Calculated properties

r2SCAN gives Na4Al3Ge3HO12 [P-43n, #218] a ΔE_f of -2.26 eV/atom. HSE06 gives KGaZrSe4 [C2/m, #12] a magnetic moment per atom of 0.00 μB per atom.